1. Os2Al3 (space group I4/mmm), antisite disorder, Bragg–Williams order parameter 0.75, with 1 for perfect order and 0 for complete disorder, initialized ferromagnetically: LDA on PBEsol geometries max. abs. site magnetic moment 0.84 Bohr magnetons